Calculated properties

We ran r2SCAN molecular dynamics on the recoil ejection of H from the surface of H-terminated Si(111) (one H per surface Si) after addition of 5.2 HF per nm² (single recoil event of 4.168 eV, H knocked outward at 0° to the surface normal, starting 1.44 Å below the highest atom, 1 H-Si bond to the substrate, 1.15 nm² supercell at 0 K) and found that its site-projected magnetic moment of the H (atomic spheres) at 1.95 fs is 0.00 μB, its site-projected magnetic moment of the H (atomic spheres) at 4.16 fs is 0.00 μB, its site-projected magnetic moment of the H (atomic spheres) at 6.98 fs is 0.00 μB, its site-projected magnetic moment of the H (atomic spheres) at 11.44 fs is 0.32 μB, its site-projected magnetic moment of the H (atomic spheres) at 20.12 fs is 0.36 μB and its site-projected magnetic moment of the H (atomic spheres) at 43.15 fs is 0.38 μB.
When the recoil ejection of H from the surface of initially bare W(110), then modified (added H: 1.2 per nm²) (kick along the outward normal to the H atom, which has 3 H-W bonds to the surface and is outermost, 0.85 nm² cell at 0 K, one trajectory after a recoil of 3.276 eV) is calculated with r2SCAN molecular dynamics, the site-projected magnetic moment of the H (atomic spheres) at 2.21 fs is 0.00 μB, the site-projected magnetic moment of the H (atomic spheres) at 4.79 fs is 0.00 μB, the site-projected magnetic moment of the H (atomic spheres) at 8.27 fs is 0.00 μB, the site-projected magnetic moment of the H (atomic spheres) at 12.52 fs is 0.32 μB and the site-projected magnetic moment of the H (atomic spheres) at 19.65 fs is 0.36 μB.
We ran r2SCAN molecular dynamics on the recoil ejection of H from the surface of Si₀.₅Ge₀.₅(100)-2×1 passivated with one hydrogen atom per dimer atom (initial kinetic energy 4.046 eV on the highest H atom (1 H-Ge bond to the surface), velocity 50° from the outward normal at a random open azimuth, 1.22 nm² cell, 0 K, one trajectory) and found that its site-projected magnetic moment of the H (atomic spheres) at 3.5 fs is 0.00 μB, its site-projected magnetic moment of the H (atomic spheres) at 10.19 fs is 0.34 μB, its site-projected magnetic moment of the H (atomic spheres) at 22.13 fs is 0.37 μB, its site-projected magnetic moment of the H (atomic spheres) at 38.02 fs is 0.38 μB and its site-projected magnetic moment of the H (atomic spheres) at 56.94 fs is 0.38 μB.